Calculated properties

Task: estimate the DFT-HSE06 result for La2NiSb in Pnma ([001] axis strained uniaxially by +1%).
Answer: atomic volume 27.8 A^3/atom